Simulation summary

oxygen vacancy with added hydrogen near the interface between HfO2 and (001) silicon, 6.5 Å into the amorphous HfO2 from interface 1, the upper (001) face of Si against HfO2 by HSE (remark: one site in one model; not checked against measurements) => hydrogen binding energy relative to the interstitial 6.9 Å inside amorphous HfO2, with the Fermi level at the silicon conduction band minimum (positive if bound) 1.80 eV